DFT results

hydroxylated monoclinic ZrO2(-111), with 4.5 bridging OH per nm², Zr atom (in Br3Zr; bonded to 3 Br, and to 3 O of the surface) of the adsorbed product of the step O-H* + ZrBr4 → O-ZrBr3* + HBr, coverage 0.75 per nm² | PBEsol ΔSCF on r2SCAN+rVV10 geometries (remark: not checked against measurements; the product may have lower forms; less sure for a transition metal in a compound) | Zr 3d5/2 core-level shift with respect to Zr bound to 4 Br atoms in gaseous ZrBr₄ -2.34 eV